Calculated properties

Task: estimate the r2SCAN+rVV10 on rescaled r2SCAN geometries result for vacancy-trapped oxygen in Ti in No. 194 (equilibrated vacancies, P_H₂O = P_H₂ = 1 bar, provided no compound phase forms) (remark: not checked against measurements; a site further from the vacancy may bind it more; beyond the dilute limit, so only a formal value).
Answer: log10 of the oxygen solubility (atoms per host atom) at 100 °C 18.0, log10 of the oxygen solubility (atoms per host atom) at 400 °C 9.4 and log10 of the oxygen solubility (atoms per host atom) at 800 °C 5.5

Task: estimate the r2SCAN-D4//ωB97X-D3(BJ) result for the gas-phase dissociative electron attachment e⁻ + MoCp2(OMe)2 → MoCp(OMe)2⁻ + Cp (remark: not checked against measurements).
Answer: thermochemical reaction threshold ΔE(0 K) 1.53 eV